monoclinic Cu2Ga2Se3S (space group C2, #5), Pm on the Cu site; HSE06 (remark: further charges may be stable; 4f levels left out); (2+/0) transition level above the valence band 1.27 eV; (2+/0) transition level below the conduction band 0.26 eV
marcasite-type cobalt diarsenide (001), top layer CoAs2, then CoAs2; r²SCAN; work function φ 4.79 eV
rhombohedral Ti2AlN (10-11) (space group R-3m, #166), top layer a half-occupied layer of Al, then Ti; r²SCAN; work function φ 3.71 eV
rhombohedral Li3SrMnN3 (10-11) (space group R-3, #148), top layer Li, then N; r²SCAN; magnetization integrated within the sphere around each topmost Mn atom 1.69 μB
cubic TiNbFe4 (100) (space group F-43m, #216), top layer Ti, then 2 Fe; r²SCAN; work function φ 3.71 eV
trigonal La6Ti3S14 (10-10) (space group P3, #143), top layer S, then S, La, TiS and S, from the bulk band edges; HSE06; CBM depth below vacuum 3.64 eV
SrSmCuS3 (space group Pnma), (100) surface, ending in S over Sm and S; r²SCAN; surface energy 0.73 J m⁻²
rhombohedral calcium carbodiimide (space group R-3m, #166), C_N–N_C double antisite, charge: 0; r²SCAN; formation energy of a close antisite pair 3.02 eV
LuGa2 (space group Imma), (001) surface, ending in 2 Ga over Lu; r²SCAN; mean in-plane tensile surface stress 0.5 N/m
trigonal lithium hexafluorohafnate (space group P-31m, #162), Li interstitial; r²SCAN with HSE06 band edges; no. of unpaired e⁻ (charge +1) 0.00; no. of unpaired e⁻ (charge 0) 1
tetragonal hafnium titanate (space group I-4m2, #119), O vacancy, crystallographic site 4e at (0, 0, 0.21), synthesis conditions most favoring the defect; r²SCAN with HSE06 band edges (remark: further charges may be stable; By its imaginary polar vibration the perfect crystal would distort at 0 K, and these numbers are for the undistorted form); defect formation energy at the valence band maximum (q = +2) -5.66 eV; defect formation energy at the valence band maximum (q = +1) -2.17 eV
orthorhombic Ti2NbP (001) (space group Cmcm, #63), top layer Ti, then Ti; r²SCAN; work function φ 3.83 eV
orthorhombic LaSeCl (100) (space group Pnma, #62), top layer Se, then Cl; r²SCAN+rVV10; surface energy 0.67 J m⁻²
tetragonal Sc3ZrCu4 (110) (space group P4/mmm, #123), top layer Sc3ZrCu4, then Sc3ZrCu4; r²SCAN; surface energy 1.47 J m⁻²
diamond-cubic carbon, diffusion of interstitial Fe, net charge 0, unpaired electrons: 2; r²SCAN; migration energy barrier for 3D percolation 1.11 eV
orthorhombic ZnMoTeO6 (001) (space group P2_12_12, #18), top layer 2 O, then Mo; r²SCAN+rVV10; outward relaxation of surface O atoms relative to the slab center 0.00 Å